At the WC level, B2 PdCu (space group Pm-3m) shows an average electron speed at the Fermi level of 2.940 10⁵ m/s.

At the hybrid DFT (HSE06) level, AuSbTe₂ (space group Cmmm, #65) (remark: doubtful) shows an average electron speed at the Fermi level of 10.54 10⁵ m/s.

At the DFT (LDA) level, W (space group Im3̄m, #229) (ε_[111] = -0.75%, uniaxial) shows an average electron speed at the Fermi level of 8.042 10⁵ m/s.

According to DFT (PBEsol), SiGa (space group I4̄m2, #119) (remark: doubtful) has an average electron speed at the Fermi level of 11.82 10⁵ m/s.

According to DFT (r2SCAN), gamma′-Ni₃Ti has an average electron speed at the Fermi level of 2.136 10⁵ m/s and a relative energy vs. the P63/mmc polymorph of 17.89 meV per atom.

According to optB88-vdW, Pt₃W (space group R3̄m, #166) (remark: doubtful) has an average electron speed at the Fermi level of 5.064 10⁵ m/s.

At the DFT (r2SCAN) level, Nb2MoRu (space group P4/mmm) (remark: doubtful) shows an average electron speed at the Fermi level of 4.162 10⁵ m/s.

At the DFT (LDA) level, PdSe (space group P6₃/mmc, #194) (remark: doubtful) shows an average electron speed at the Fermi level of 4.951 10⁵ m/s.

According to WC, BaPdCuGa (space group R3m) (remark: doubtful) has an average electron speed at the Fermi level of 4.804 10⁵ m/s.

According to WC, SnMg (space group Pm3̄m, #221) (remark: doubtful) has an average electron speed at the Fermi level of 13.05 10⁵ m/s.

According to hybrid DFT (HSE06), ZrLuSi₂ (space group Amm2, #38) has an average electron speed at the Fermi level of 5.211 10⁵ m/s, a polycrystalline shear modulus in the Voigt-Reuss-Hill approximation of 84.39 GPa, an aggregate Young's modulus Y (VRH) of 206.3 GPa, a ν (Hill average) of 0.222, a longitudinal wave speed cL in a polycrystal of 5.737 km/s and a transverse elastic wave velocity in the polycrystal of 3.428 km/s.

At the WC level, RuGe₂ (space group P4/mmm, #123) (in the RuSi₂ lattice) (remark: doubtful) shows an average electron speed at the Fermi level of 3.814 10⁵ m/s.

According to DFT (LDA), CdPbTe₂ (space group Amm2, #38) (remark: doubtful) has an average electron speed at the Fermi level of 3.387 10⁵ m/s.

At the TPSS level, CuV₂ (space group Fmmm, #69) (+2.4% biaxial strain in (001), no Poisson relaxation) shows an average electron speed at the Fermi level of 3.229 10⁵ m/s.

At the DFT (LDA) level, SnTi₃ (space group Pm3̄m, #221) (strained +2.25% in shear between [110] and [001]) (remark: doubtful) shows an average electron speed at the Fermi level of 1.989 10⁵ m/s.

According to hybrid DFT (HSE06), Ga₂Al (space group I4/mmm, #139) (in the InGa₂ lattice) (remark: doubtful) has an average electron speed at the Fermi level of 12.18 10⁵ m/s.